First-principles data

compound  case  functional  remark  energy of the transition state relative to the gas-phase reactant [eV]
the reaction Ru(C6H6)(chd)* → Ru(cyclo[CCHCHCHCHCH])(chd)* + H* on Ru(0001) precovered with 5.0 O per nm²  1.59 nm² cell, chd: 1,3-cyclohexadiene  optB88-vdW//rev-vdW-DF2  the same calculation in rev-vdW-DF2 missed its lab check on clean surfaces' barriers; any barrier to entering the layer is left out  -1.01
splitting of CH3OH* into CH3* and OH* on the (110) face of molybdenum with preadsorbed fluorine at 10.7 × 10¹⁴ cm⁻²  1.12 nm² cell  optB88-vdW//rev-vdW-DF2  the same calculation in rev-vdW-DF2 missed its lab check on clean surfaces' barriers; the layer has a lower arrangement that the search missed; counts from the reactant's rearranged layer; the top may be too high, as its layer is in a higher form than the reactant's; any barrier to entering the layer is left out  0.11